DFT results

crystal, space group, case, functional, remark, result
RuNiAgAl₂, I4mm, -, r2SCAN+rVV10, "doubtful: the average over energy may be far from the value at the Fermi level itself, and can even change the other way", D(E) averaged from about 0.2 eV below to about 0.2 eV above E_F 0.373 states/eV per atom
MoTiSi3C5, P3m1, -, r2SCAN meta-GGA, -, D(E) averaged from about 0.2 eV below to about 0.2 eV above E_F 0.299 states/eV per atom
CaGa₄, I4/mmm, lattice fixed to that of BaGa₄, DFT (PBEsol), -, "D(E) averaged from about 0.2 eV below to about 0.2 eV above E_F 0.291 states/eV per atom; isotropically averaged Drude plasma energy 5.473 eV; ab-plane unscreened plasma frequency 5.928 eV; intraband plasma frequency ω_p (E ∥ c) 4.424 eV; bulk resistivity × MFP, directional mean 15.30 10⁻¹⁶ Ω m²; resistivity–mean free path product in the basal plane 13.63 10⁻¹⁶ Ω m²"
HgSbAs, P3m1, -, optB86b-vdW, -, D(E) averaged from about 0.2 eV below to about 0.2 eV above E_F 0.297 states/eV per atom; mean Fermi speed 8.195 10⁵ m/s
rutile RuO₂, -, -, rVV10, -, D(E) averaged from about 0.2 eV below to about 0.2 eV above E_F 0.618 states/eV per atom
Ba₃SrN₄Br₂, P1, lattice fixed to that of Ba₃SrN₄I₂, r2SCAN meta-GGA, -, D(E) averaged from about 0.2 eV below to about 0.2 eV above E_F 0.484 states/eV per atom
La₅TiIn₂N₂, I4/mmm, -, DFT (PBEsol), "doubtful: the average over energy may be far from the value at the Fermi level itself, and can even change the other way", D(E) averaged from about 0.2 eV below to about 0.2 eV above E_F 0.645 states/eV per atom
Ti2Sn, P-62m, -, r2SCAN meta-GGA, -, "D(E) averaged from about 0.2 eV below to about 0.2 eV above E_F 1.129 states/eV per atom; isotropically averaged Drude plasma energy 2.166 eV; ab-plane unscreened plasma frequency 2.271 eV; intraband plasma frequency ω_p (E ∥ c) 1.939 eV; bulk resistivity × MFP, directional mean 20.32 10⁻¹⁶ Ω m²; resistivity–mean free path product in the basal plane 19.07 10⁻¹⁶ Ω m²"
HfSTe, P3̄m1, -, optB88-vdW, -, D(E) averaged from about 0.2 eV below to about 0.2 eV above E_F 0.307 states/eV per atom
BaSrPdAg, Amm2, +2% equibiaxial strain in (001), DFT (PBEsol), -, D(E) averaged from about 0.2 eV below to about 0.2 eV above E_F 0.544 states/eV per atom; mean Fermi speed 4.642 10⁵ m/s; strain-induced change in total energy 3.781 meV atom⁻¹; mean in-plane stress σ_∥ (positive = tensile) 0.992 GPa
HfPd2Ni, I4/mmm, -, r2SCAN meta-GGA, -, D(E) averaged from about 0.2 eV below to about 0.2 eV above E_F 0.495 states/eV per atom; mean Fermi speed 3.772 10⁵ m/s
PtAg3, Pm-3m, at 4 GPa, HSE06 hybrid DFT, doubtful, D(E) averaged from about 0.2 eV below to about 0.2 eV above E_F 0.222 states/eV per atom